Relaxed structures from a DFT study of these cases:
- MoO2Cl2 adsorbed on a full inhibitor layer of butanal (bound by butanal → C4H7O* + ½ H2; 6.1 per nm²) on bare Co(0001)
- the reaction [C4H7O]* + MoO2Cl2 → Cl* + [C4H7O]MoO2Cl* at a full inhibitor layer of butanal (bound by butanal → C4H7O* + ½ H2; 6.1 per nm²) on bare Co(0001)
- the reaction MoO2Cl2 → MoO2Cl* + Cl* at a full inhibitor layer of butanal (bound by butanal → C4H7O* + ½ H2; 6.1 per nm²) on bare Co(0001)
- the reaction MoO2Cl2 → MoOCl2* + O* at a full inhibitor layer of butanal (bound by butanal → C4H7O* + ½ H2; 6.1 per nm²) on bare Co(0001)
- MoO2Cl2 adsorbed on a full inhibitor layer of butanal (bound by butanal → C4H7O* + ½ H2; 6.1 per nm²), less one molecule per cell, on bare Co(0001)
- the reaction [C4H7O]* + MoO2Cl2 → Cl* + [C4H7O]MoO2Cl* at a full inhibitor layer of butanal (bound by butanal → C4H7O* + ½ H2; 6.1 per nm²), less one molecule per cell, on bare Co(0001)
- the reaction MoO2Cl2 → MoO2Cl2* (between the inhibitors) at a full inhibitor layer of butanal (bound by butanal → C4H7O* + ½ H2; 6.1 per nm²), less one molecule per cell, on bare Co(0001)

They can include metastable forms and reference structures, such as a clean host or a free molecule. Learned potentials proposed many of the starting structures, and made any amorphous part.

A slab (C32Cl2Co112H56MoO10, net moment 197.8 μB), relaxed in r2SCAN+rVV10 with the first 56 atoms held:
213
Lattice="13.0347 0 0 -6.5174 11.2884 0 0 0 27.5" pbc="T T F"
Co 3.724 0.537 6
Co 10.242 0.537 6
Co -0.466 1.344 6
Co 6.052 1.344 6
Co 1.862 2.15 6
Co 8.38 2.15 6
Co 4.19 2.957 6
Co 10.707 2.957 6
Co 0 3.763 6
Co 6.517 3.763 6
Co 2.328 4.569 6
Co 8.845 4.569 6
Co -1.862 5.375 6
Co 4.655 5.375 6
Co 0.465 6.182 6
Co 6.983 6.182 6
Co -3.724 6.988 6
Co 2.793 6.988 6
Co -1.397 7.794 6
Co 5.121 7.794 6
Co 0.931 8.601 6
Co 7.448 8.601 6
Co -3.259 9.407 6
Co 3.259 9.407 6
Co -0.931 10.213 6
Co 5.586 10.213 6
Co -5.121 11.02 6
Co 1.397 11.02 6
Co 5.121 0.269 8.001
Co 11.638 0.269 8.001
Co 0.931 1.075 8.001
Co 7.448 1.075 8.001
Co 3.259 1.881 8.001
Co 9.776 1.881 8.001
Co -0.931 2.688 8.001
Co 5.586 2.688 8.001
Co 1.397 3.494 8.001
Co 7.914 3.494 8.001
Co 3.724 4.3 8.001
Co 10.242 4.3 8.001
Co -0.465 5.107 8.001
Co 6.052 5.107 8.001
Co 1.862 5.913 8.001
Co 8.38 5.913 8.001
Co -2.328 6.719 8.001
Co 4.19 6.719 8.001
Co 0 7.526 8.001
Co 6.517 7.526 8.001
Co -4.19 8.332 8.001
Co 2.328 8.332 8.001
Co -1.862 9.138 8.001
Co 4.655 9.138 8.001
Co 0.466 9.945 8.001
Co 6.983 9.945 8.001
Co -3.724 10.751 8.001
Co 2.793 10.751 8.001
Co 10.698 2.964 10.026
Co 0.022 3.782 10.023
Co 4.662 5.369 10.043
Co 6.979 6.183 10.049
Co 2.813 6.97 10.022
Co -1.379 7.763 10.047
Co -3.255 9.398 10.016
Co 3.271 9.423 10.03
Co 5.592 10.211 10.011
Co 3.744 0.544 10.095
Co 10.26 0.555 10.051
Co 6.059 1.33 10.052
Co -0.44 1.366 10.069
Co 1.895 2.158 10.077
Co 8.39 2.168 10.076
Co 4.204 2.954 10.106
Co 6.521 3.757 10.068
Co 2.351 4.592 10.084
Co 8.855 4.588 10.056
Co -1.851 5.394 10.089
Co 0.475 6.175 10.07
Co -3.698 7.012 10.116
Co 5.129 7.803 10.065
Co 0.936 8.599 10.054
Co 7.461 8.607 10.073
Co -0.907 10.214 10.065
Co -5.104 11.049 10.052
Co 1.404 11.038 10.054
Co 2.389 8.331 11.903
Co -1.899 9.087 11.944
Co -3.715 10.691 11.936
Co 11.71 0.221 11.969
Co 7.505 1.102 12.028
Co 9.8 1.885 12.033
Co -0.957 2.724 11.96
Co 5.636 2.67 12.013
Co 1.346 3.533 11.97
Co 7.93 3.515 12.005
Co 10.308 4.265 12.027
Co -0.467 5.078 12.018
Co 6.016 5.073 12.024
Co 8.34 5.923 11.989
Co 4.192 6.677 11.999
Co 0.037 7.539 12.025
Co 6.512 7.469 12.008
Co 4.675 9.141 12.021
Co 0.583 9.949 12.004
Co 6.977 9.946 11.964
Co 2.849 10.752 11.99
Co 5.177 0.233 12.074
Co 0.95 1.033 12.074
Co 3.342 1.835 12.128
Co 3.659 4.259 12.104
Co 1.835 5.996 12.06
Co -4.226 8.341 12.104
Co -2.393 6.661 12.194
O -1.279 8.075 13.529
O 1.932 2.367 13.568
C 2.782 3.389 13.596
O 8.982 4.674 13.585
C -3.282 5.754 13.649
C 7.54 9.305 13.634
O 9.664 0.567 13.662
O -0.409 0.796 13.702
C 8.496 1.152 13.652
C -0.865 2 13.656
C 6.013 4.46 13.81
C 0.941 6.201 13.774
O 7.48 8.011 13.758
C 4.327 8.538 13.755
O 4.251 7.288 13.918
O 5.825 3.236 14.007
O -0.019 5.394 13.952
O 0.861 9.96 13.991
Mo -0.882 9.819 14.089
Cl 4.286 0.5 14.295
H 6.933 6.13 14.748
H -4.781 11.029 14.67
H 1.439 7.99 14.797
H 4.704 10.335 14.848
H -0.753 3.643 14.943
C -5.281 10.086 14.901
H 6.915 1.568 15.015
C 8.006 1.589 15.006
C -1.164 2.632 14.976
H 10.782 2.768 15.019
C 2.927 3.949 14.988
H 3.626 4.785 14.99
C 6.216 5.351 15.01
C -3.172 6.317 15.041
C 1.452 6.912 14.999
H -2.528 7.193 15.03
C 4.208 9.376 15.002
H 8.257 2.657 15.084
H 5.278 5.907 15.119
H 2.516 6.675 15.087
H 3.14 9.621 15.085
H 1.934 4.362 15.206
H 6.751 10.387 15.226
H 8.851 6.671 15.274
H -3.583 9.04 15.713
H -1.676 5.085 15.94
H 2.613 2.075 15.994
H 4.284 2.598 15.976
C -4.577 9.357 16.035
H 0.43 1.737 16.096
C 3.259 2.949 16.097
H 9.734 4.444 16.117
C -2.709 5.364 16.139
H 5.737 8.368 16.128
H 1.783 11.055 16.095
C 8.578 0.82 16.192
H 11.963 0.849 16.168
H 9.67 0.859 16.175
C -0.654 1.859 16.185
H -0.326 6.954 16.192
H 7.615 4.315 16.269
C 6.584 4.671 16.323
C 0.702 6.6 16.286
H 7.91 8.445 16.285
C 4.691 8.661 16.26
H 0.642 5.515 16.427
H 4.132 7.73 16.376
H 5.963 3.787 16.478
Cl -1.079 9.609 16.459
H -3.86 11.138 17.035
H 7.028 6.535 17.349
C -4.451 10.247 17.262
H 1.453 8.324 17.355
H 5.107 10.439 17.441
H 6.956 1.299 17.547
C 8.046 1.365 17.51
C -1.004 2.545 17.497
H -0.583 3.553 17.544
C 3.069 3.575 17.471
C 6.433 5.63 17.497
C -2.803 6.024 17.508
H -2.23 6.955 17.531
C 1.366 7.244 17.493
C 4.533 9.511 17.511
H 8.322 2.415 17.648
H 10.948 2.637 17.618
H 2.028 3.868 17.633
H 3.685 4.47 17.588
H 5.394 5.948 17.615
H -5.434 10.572 17.615
H 2.369 6.838 17.656
H 3.487 9.783 17.671
H 9.198 6.267 17.761
H -3.949 9.724 18.078
H 3.347 2.876 18.263
H -2.413 5.367 18.288
H 8.442 0.802 18.358
H -0.618 1.983 18.351
H 6.753 5.169 18.434
H 0.784 7.075 18.401
H 4.88 8.974 18.397

A slab (C32Cl2Co112H56MoO10, net moment 197.1 μB), relaxed in r2SCAN+rVV10 with the first 56 atoms held:
213
Lattice="13.0347 0 0 -6.5174 11.2884 0 0 0 27.5" pbc="T T F"
Co 3.724 0.537 6
Co 10.242 0.537 6
Co -0.466 1.344 6
Co 6.052 1.344 6
Co 1.862 2.15 6
Co 8.38 2.15 6
Co 4.19 2.957 6
Co 10.707 2.957 6
Co 0 3.763 6
Co 6.517 3.763 6
Co 2.328 4.569 6
Co 8.845 4.569 6
Co -1.862 5.375 6
Co 4.655 5.375 6
Co 0.465 6.182 6
Co 6.983 6.182 6
Co -3.724 6.988 6
Co 2.793 6.988 6
Co -1.397 7.794 6
Co 5.121 7.794 6
Co 0.931 8.601 6
Co 7.448 8.601 6
Co -3.259 9.407 6
Co 3.259 9.407 6
Co -0.931 10.213 6
Co 5.586 10.213 6
Co -5.121 11.02 6
Co 1.397 11.02 6
Co 5.121 0.269 8.001
Co 11.638 0.269 8.001
Co 0.931 1.075 8.001
Co 7.448 1.075 8.001
Co 3.259 1.881 8.001
Co 9.776 1.881 8.001
Co -0.931 2.688 8.001
Co 5.586 2.688 8.001
Co 1.397 3.494 8.001
Co 7.914 3.494 8.001
Co 3.724 4.3 8.001
Co 10.242 4.3 8.001
Co -0.465 5.107 8.001
Co 6.052 5.107 8.001
Co 1.862 5.913 8.001
Co 8.38 5.913 8.001
Co -2.328 6.719 8.001
Co 4.19 6.719 8.001
Co 0 7.526 8.001
Co 6.517 7.526 8.001
Co -4.19 8.332 8.001
Co 2.328 8.332 8.001
Co -1.862 9.138 8.001
Co 4.655 9.138 8.001
Co 0.466 9.945 8.001
Co 6.983 9.945 8.001
Co -3.724 10.751 8.001
Co 2.793 10.751 8.001
Co 3.706 0.534 10.035
Co 10.263 0.535 10.019
Co 6.073 1.359 10.044
Co 10.718 2.973 10.039
Co 4.643 5.365 10.026
Co 2.8 6.968 10.01
Co 0.941 8.571 10.047
Co 3.276 9.411 10.032
Co -0.907 10.187 10
Co 5.58 10.215 10.036
Co -0.459 1.358 10.084
Co 1.872 2.166 10.052
Co 8.381 2.159 10.059
Co 4.216 2.956 10.098
Co -0.007 3.778 10.052
Co 6.518 3.76 10.111
Co 2.339 4.575 10.072
Co 8.84 4.574 10.065
Co -1.87 5.392 10.078
Co 0.452 6.19 10.077
Co 6.982 6.189 10.065
Co -3.729 6.999 10.09
Co -1.377 7.777 10.089
Co 5.126 7.805 10.081
Co 7.435 8.622 10.086
Co -3.258 9.401 10.053
Co -5.111 11.027 10.07
Co 1.41 11.026 10.056
Co 5.122 0.226 11.852
Co 9.795 1.872 11.906
Co 2.396 8.337 11.902
Co 11.666 0.256 12.013
Co 0.938 1.079 11.991
Co 3.313 1.845 12.011
Co 1.335 3.558 11.983
Co 10.273 4.258 12.031
Co -0.492 5.095 12.018
Co 6.001 5.123 11.999
Co 8.355 5.889 12.034
Co 1.854 5.982 12.019
Co 4.191 6.665 11.967
Co -4.209 8.331 12.02
Co -1.852 9.11 11.986
Co 0.578 9.896 11.957
Co 6.956 9.985 12.029
Co -3.704 10.724 12.022
Co 2.874 10.801 12.001
Co 7.54 1.022 12.084
Co -0.965 2.678 12.063
Co 7.917 3.434 12.059
Co 3.684 4.248 12.094
Co -2.398 6.687 12.091
Co 6.531 7.49 12.053
Co 4.65 9.143 12.087
Co 5.6 2.614 12.191
Co 0.051 7.555 12.184
O 6.007 0.908 13.404
O 1.926 2.322 13.506
C 2.791 3.343 13.532
C 8.487 0.07 13.61
O -0.884 8.636 13.612
C 6.424 4.608 13.739
O 9.232 4.799 13.707
C -3.166 5.937 13.65
C 0.849 6.369 13.682
C -1.083 1.987 13.814
O 6.759 3.364 13.774
O 7.492 8.096 13.803
C 4.296 8.367 13.76
C 7.251 9.361 13.759
O -0.03 5.463 13.921
O 4.368 7.111 13.896
O 11.785 0.75 13.973
O 1.201 10.28 13.954
Mo -0.844 10.441 14.164
Cl -3.155 10.986 14.289
H 9.356 1.862 14.402
H 1.581 8.107 14.633
C 8.696 1.054 14.742
H -2.277 7.47 14.834
H 7.718 1.531 14.896
H -0.451 3.74 14.854
C 3.02 3.871 14.92
H 3.651 4.761 14.878
C 1.439 7.055 14.889
H 4.468 10.138 14.91
H -5.51 11.114 14.924
H 7.042 6.213 14.95
H 2.443 6.645 15.044
C -2.992 6.655 14.961
C 4.067 9.134 15.03
C -0.977 2.813 15.068
C 6.432 5.309 15.062
H -3.967 7.133 15.126
H 2.987 9.285 15.104
C -5.806 10.079 15.082
H 5.428 5.713 15.229
H 11.022 3.111 15.297
H 2.034 4.188 15.293
H 6.178 10.158 15.362
H 4.6 2.527 15.504
H 2.995 1.921 15.823
C 3.609 2.823 15.865
H -4.043 9.108 15.868
H 10.223 0.272 16.045
H 0.675 1.821 16.006
H 7.89 4.058 16.004
H -1.662 5.337 16.006
H -0.372 7.387 15.953
C 9.165 0.525 16.098
H 5.611 8.061 16.069
C 6.903 4.463 16.235
C -2.635 5.798 16.173
C 0.6 6.935 16.152
C -5.019 9.434 16.226
C -0.354 2.092 16.261
H 9.675 4.988 16.277
C 4.592 8.401 16.266
H 2.098 10.9 16.336
H 6.251 3.596 16.357
H 0.415 5.88 16.37
H 4.007 7.491 16.412
H 12.153 1.155 16.45
Cl -0.745 10.654 16.503
H 7.498 8.535 16.574
H 9.435 2.496 16.973
H 1.46 8.659 17.141
H -4.214 11.258 17.066
C 8.939 1.548 17.202
H 7.873 1.751 17.331
C 3.675 3.337 17.295
H 0.178 3.894 17.35
H 4.214 4.286 17.353
H 7.605 6.14 17.411
C -2.605 6.637 17.446
H -1.891 7.459 17.368
C 1.246 7.609 17.352
H 5.127 10.171 17.408
C -4.818 10.404 17.383
C -0.366 2.96 17.511
C 6.944 5.277 17.518
C 4.559 9.245 17.531
H 2.18 7.117 17.632
H 2.671 3.504 17.693
H -3.58 7.082 17.653
H -1.387 3.222 17.8
H 5.954 5.66 17.779
H 3.539 9.523 17.801
H -5.769 10.787 17.763
H 4.182 2.623 17.946
H 9.334 1.189 18.155
H 0.582 7.582 18.218
H -4.294 9.922 18.21
H -2.325 6.029 18.309
H 0.1 2.445 18.354
H 7.305 4.683 18.36
H 4.993 8.701 18.372

A slab (C32Cl2Co112H56MoO10, net moment 197.1 μB), relaxed in r2SCAN+rVV10 with the first 56 atoms held:
213
Lattice="13.0347 0 0 -6.5174 11.2884 0 0 0 27.5" pbc="T T F"
Co 3.724 0.537 6
Co 10.242 0.537 6
Co -0.466 1.344 6
Co 6.052 1.344 6
Co 1.862 2.15 6
Co 8.38 2.15 6
Co 4.19 2.957 6
Co 10.707 2.957 6
Co 0 3.763 6
Co 6.517 3.763 6
Co 2.328 4.569 6
Co 8.845 4.569 6
Co -1.862 5.375 6
Co 4.655 5.375 6
Co 0.465 6.182 6
Co 6.983 6.182 6
Co -3.724 6.988 6
Co 2.793 6.988 6
Co -1.397 7.794 6
Co 5.121 7.794 6
Co 0.931 8.601 6
Co 7.448 8.601 6
Co -3.259 9.407 6
Co 3.259 9.407 6
Co -0.931 10.213 6
Co 5.586 10.213 6
Co -5.121 11.02 6
Co 1.397 11.02 6
Co 5.121 0.269 8.001
Co 11.638 0.269 8.001
Co 0.931 1.075 8.001
Co 7.448 1.075 8.001
Co 3.259 1.881 8.001
Co 9.776 1.881 8.001
Co -0.931 2.688 8.001
Co 5.586 2.688 8.001
Co 1.397 3.494 8.001
Co 7.914 3.494 8.001
Co 3.724 4.3 8.001
Co 10.242 4.3 8.001
Co -0.465 5.107 8.001
Co 6.052 5.107 8.001
Co 1.862 5.913 8.001
Co 8.38 5.913 8.001
Co -2.328 6.719 8.001
Co 4.19 6.719 8.001
Co 0 7.526 8.001
Co 6.517 7.526 8.001
Co -4.19 8.332 8.001
Co 2.328 8.332 8.001
Co -1.862 9.138 8.001
Co 4.655 9.138 8.001
Co 0.466 9.945 8.001
Co 6.983 9.945 8.001
Co -3.724 10.751 8.001
Co 2.793 10.751 8.001
Co 10.25 0.527 10.035
Co 1.864 2.148 10.048
Co 8.403 2.18 10.024
Co 0.01 3.76 10.018
Co 6.972 6.184 10.032
Co -3.711 6.999 10.036
Co 2.802 7.005 10.025
Co -1.379 7.802 10.034
Co 0.936 8.612 10.04
Co 5.605 10.216 10.03
Co 3.736 0.543 10.102
Co -0.477 1.348 10.062
Co 6.03 1.352 10.056
Co 4.183 2.966 10.113
Co 10.731 2.982 10.083
Co 6.529 3.772 10.072
Co 2.359 4.563 10.065
Co 8.852 4.582 10.075
Co -1.85 5.364 10.062
Co 4.651 5.362 10.087
Co 0.467 6.163 10.053
Co 5.138 7.805 10.06
Co 7.45 8.603 10.091
Co -3.245 9.414 10.055
Co 3.279 9.426 10.091
Co -0.922 10.253 10.082
Co -5.108 11.002 10.063
Co 1.408 11.031 10.057
Co 0.911 1.047 11.928
Co 7.477 1.149 11.923
Co 9.812 1.859 11.913
Co 1.868 5.913 11.925
Co -2.317 6.703 11.926
Co 11.618 0.222 12.001
Co 3.192 1.855 12.017
Co 5.618 2.695 12.001
Co 1.419 3.519 12.01
Co 7.949 3.482 12.047
Co -0.47 5.082 12.041
Co 8.376 5.944 11.977
Co 4.241 6.71 11.993
Co 0.01 7.503 12
Co 6.553 7.48 12.028
Co -4.175 8.32 11.988
Co 2.325 8.319 11.983
Co -1.792 9.124 11.967
Co 0.471 9.901 12.015
Co -3.741 10.75 12.028
Co 5.16 0.29 12.105
Co -0.885 2.67 12.086
Co 10.269 4.267 12.081
Co 6.041 5.067 12.075
Co 4.65 9.111 12.068
Co 6.942 9.914 12.078
Co 2.761 10.75 12.051
Co 3.731 4.319 12.228
C 8.008 0.556 13.606
C 2.533 3.691 13.627
C 9.038 5.348 13.621
O 3.144 7.296 13.596
C 3.706 8.495 13.594
O 9.034 4.046 13.728
C 5.1 4.277 13.663
O 1.416 10.561 13.714
C 11.827 1.981 13.808
C -0.241 6.967 13.763
C 6.884 9.211 13.841
Cl -3.108 9.297 13.822
O 11.483 0.768 13.928
O 2.807 2.382 13.972
O 5.333 3.005 14.047
O -0.694 5.806 13.987
O 6.775 7.968 14.004
O 5.33 0.238 14.074
H 5.335 6.271 14.436
H -2.843 6.805 14.628
H 9.242 1.874 14.69
H 0.967 4.644 14.71
H 2.452 5.517 14.718
H 0.215 8.854 14.663
C 8.291 1.353 14.845
C 2.046 4.504 14.809
C 5.219 5.258 14.817
H -5.405 10.953 14.818
Mo 4.278 1.376 14.888
H 7.549 2.161 14.867
C 9.357 6.141 14.859
C 3.645 9.165 14.932
H 4.127 10.143 14.885
H -0.509 3.623 14.993
H 8.514 6.831 14.993
C 0.163 7.804 14.953
C -1.162 2.758 15.096
H 2.579 9.356 15.097
C 7.046 10.067 15.075
H 10.863 3.178 15.2
H 1.198 7.489 15.159
H 4.246 5.252 15.316
H 6.042 10.446 15.296
O 3.087 0.4 15.597
H 7.193 5.51 15.582
H 6.564 3.893 15.807
C 6.303 4.949 15.851
H 5.221 8.095 15.936
H -1.678 8.053 16.014
H -2.348 5.023 16.115
C 9.647 5.354 16.137
H 3.641 7.367 16.097
C 4.167 8.325 16.094
H -4.361 9.107 16.1
H 2.55 11.102 16.124
C 8.309 0.594 16.162
H 0.177 1.466 16.178
C 2.332 3.937 16.195
H 9.036 4.447 16.163
C -0.686 7.633 16.206
H 7.347 0.095 16.303
C -0.812 1.912 16.319
H 1.75 3.025 16.349
H 3.383 3.641 16.283
C -5.404 9.361 16.3
H 11.522 1.074 16.386
H -0.825 6.57 16.416
H 7.11 8.414 16.464
Cl 5.266 1.844 16.932
H 9.605 1.955 17.228
H 1.009 5.347 17.183
H 2.706 5.815 17.212
H 0.082 9.397 17.206
C 8.609 1.522 17.33
C 2.028 4.961 17.281
C 5.887 5.299 17.274
H 7.892 2.343 17.382
C 9.393 6.18 17.392
H 5.704 6.371 17.391
H 8.352 6.504 17.443
H -3.022 7.077 17.418
C -0.063 8.333 17.405
C 3.964 9.033 17.426
H 4.427 10.023 17.421
H -4.903 11.139 17.429
C -0.84 2.72 17.608
H -0.126 3.543 17.576
H 4.974 4.77 17.556
H 0.911 7.9 17.645
H 2.902 9.172 17.641
C -5.477 10.221 17.555
H 11.209 3.155 17.788
H 6.527 10.492 17.796
H 6.66 5.014 17.99
H 4.405 8.465 18.249
H 8.573 0.986 18.281
H 2.134 4.532 18.279
H 9.608 5.6 18.292
H -0.696 8.243 18.289
H -5.066 9.683 18.413
H -0.588 2.095 18.468

A slab (C32Cl2Co112H56MoO10, net moment 198.6 μB), relaxed in r2SCAN+rVV10 with the first 56 atoms held:
213
Lattice="13.0347 0 0 -6.5174 11.2884 0 0 0 27.5" pbc="T T F"
Co 3.724 0.537 6
Co 10.242 0.537 6
Co -0.466 1.344 6
Co 6.052 1.344 6
Co 1.862 2.15 6
Co 8.38 2.15 6
Co 4.19 2.957 6
Co 10.707 2.957 6
Co 0 3.763 6
Co 6.517 3.763 6
Co 2.328 4.569 6
Co 8.845 4.569 6
Co -1.862 5.375 6
Co 4.655 5.375 6
Co 0.465 6.182 6
Co 6.983 6.182 6
Co -3.724 6.988 6
Co 2.793 6.988 6
Co -1.397 7.794 6
Co 5.121 7.794 6
Co 0.931 8.601 6
Co 7.448 8.601 6
Co -3.259 9.407 6
Co 3.259 9.407 6
Co -0.931 10.213 6
Co 5.586 10.213 6
Co -5.121 11.02 6
Co 1.397 11.02 6
Co 5.121 0.269 8.001
Co 11.638 0.269 8.001
Co 0.931 1.075 8.001
Co 7.448 1.075 8.001
Co 3.259 1.881 8.001
Co 9.776 1.881 8.001
Co -0.931 2.688 8.001
Co 5.586 2.688 8.001
Co 1.397 3.494 8.001
Co 7.914 3.494 8.001
Co 3.724 4.3 8.001
Co 10.242 4.3 8.001
Co -0.465 5.107 8.001
Co 6.052 5.107 8.001
Co 1.862 5.913 8.001
Co 8.38 5.913 8.001
Co -2.328 6.719 8.001
Co 4.19 6.719 8.001
Co 0 7.526 8.001
Co 6.517 7.526 8.001
Co -4.19 8.332 8.001
Co 2.328 8.332 8.001
Co -1.862 9.138 8.001
Co 4.655 9.138 8.001
Co 0.466 9.945 8.001
Co 6.983 9.945 8.001
Co -3.724 10.751 8.001
Co 2.793 10.751 8.001
Co 6.053 1.359 10.037
Co 1.89 2.154 10.049
Co -0.004 3.772 10.025
Co -1.86 5.368 10.044
Co -1.385 7.787 10.049
Co -3.249 9.401 10.038
Co -0.9 10.211 10.032
Co 5.583 10.209 10.003
Co -5.097 11.028 10.029
Co 3.738 0.542 10.056
Co 10.255 0.544 10.067
Co -0.446 1.347 10.064
Co 8.389 2.158 10.059
Co 4.215 2.968 10.1
Co 10.71 2.97 10.076
Co 6.52 3.767 10.085
Co 2.343 4.565 10.051
Co 8.843 4.583 10.08
Co 4.643 5.377 10.068
Co 0.448 6.188 10.058
Co 6.971 6.179 10.05
Co -3.725 7.009 10.067
Co 2.809 6.998 10.056
Co 5.14 7.794 10.074
Co 0.945 8.59 10.067
Co 7.463 8.603 10.091
Co 3.267 9.424 10.099
Co 1.411 11.031 10.093
Co 1.836 5.914 11.904
Co -3.693 10.704 11.946
Co 5.141 0.239 11.95
Co 11.703 0.251 12.035
Co 0.957 1.063 11.978
Co 7.411 1.092 12.011
Co 3.337 1.812 12.038
Co 9.751 1.879 11.995
Co -0.956 2.655 12.024
Co 1.351 3.519 11.974
Co 7.928 3.473 12.039
Co -0.481 5.06 12.032
Co 6.03 5.102 12.047
Co 8.39 5.929 11.997
Co -2.328 6.731 11.95
Co 2.361 8.286 12.022
Co -1.84 9.133 11.95
Co 4.711 9.121 12.024
Co 0.473 9.872 12.03
Co 6.979 10.016 11.969
Co 5.612 2.672 12.075
Co 3.661 4.249 12.102
Co 10.272 4.299 12.08
Co 4.237 6.694 12.067
Co -0.019 7.503 12.066
Co 6.556 7.499 12.058
Co -4.171 8.345 12.11
Co 2.806 10.695 12.093
O 2.012 2.216 13.514
C 2.649 3.395 13.539
C 11.556 1.764 13.597
C 9.168 5.254 13.595
C -5.32 9.416 13.579
C 7.691 0.385 13.69
O 10.529 0.951 13.663
O 9.022 3.96 13.745
C 4.02 8.575 13.657
O 1.55 10.427 13.723
C 5.908 4.491 13.813
C -0.01 6.804 13.804
O 3.273 7.516 13.775
O 7.583 8.124 13.755
O 5.777 3.263 14.042
O -0.173 5.573 14.011
H -2.762 6.846 14.475
H -4.582 11.206 14.478
H 6.702 6.236 14.726
H 0.729 8.601 14.681
H 5 10.143 14.715
C -3.425 6.034 14.808
C -4.891 10.202 14.79
C -0.824 2.097 14.914
H -0.468 3.133 14.868
C 2.684 4.012 14.907
H 3.337 4.888 14.899
C 4.296 9.338 14.931
C 7.61 1.018 15.043
H 0.089 1.49 14.974
H 7.598 2.104 14.968
C 6.042 5.412 15
C 0.201 7.702 15.001
H -2.959 9.287 14.95
H 1.668 4.404 15.069
H 5.059 5.884 15.13
H 8.719 6.566 15.167
H 3.34 9.818 15.189
H 5.48 0.925 15.286
H -0.805 8.041 15.294
H -5.789 10.336 15.413
H 8.511 0.706 15.587
H -1.865 4.786 15.581
C -3.789 9.547 15.621
H -0.213 10.719 15.716
C 6.364 0.522 15.792
H 1.88 6.673 15.836
H 4.042 2.639 15.852
C -2.792 5.238 15.941
H 5.746 8.047 15.851
H 2.347 2.209 16.022
H 10.401 2.405 16.028
C 3.045 3.051 16.038
C 11.342 1.862 16.144
H 7.445 4.226 16.101
C 4.781 8.493 16.106
H -4.155 8.613 16.053
H 11.079 0.802 16.207
H 9.58 4.417 16.222
C 0.916 7.056 16.184
H 3.592 0.125 16.286
C 6.49 4.728 16.285
H 4.079 7.67 16.274
H 5.78 3.94 16.542
H 0.344 6.197 16.546
C -3.301 10.482 16.713
H -1.892 6.976 16.903
H 1.701 8.927 16.933
C -2.518 6.118 17.155
H 7.297 6.536 17.18
H 5.657 10.124 17.246
C 6.396 0.94 17.255
C 1.129 8.069 17.299
H -2.487 10.029 17.283
H 6.507 2.022 17.353
C -0.969 2.302 17.408
H -0.701 3.361 17.355
C 2.993 3.741 17.393
H 3.668 4.601 17.425
C 6.625 5.712 17.437
C 4.917 9.328 17.372
H -4.104 10.735 17.41
H -0.042 1.737 17.549
H 1.986 4.107 17.607
H -3.444 6.509 17.584
H 3.967 9.798 17.639
H 5.659 6.153 17.698
H 0.178 8.442 17.688
H 7.238 0.473 17.772
H 5.484 0.647 17.778
H -2.003 5.561 17.941
H 1.677 7.633 18.137
H 3.282 3.06 18.195
H 5.239 8.716 18.216
H 11.449 2.158 18.297
H 7.022 5.229 18.332
O -1.72 8.497 19.366
Cl 8.061 8.518 19.391
O -2.86 10.921 20.031
Mo -2.978 9.248 20.208
Cl -2.882 8.698 22.399
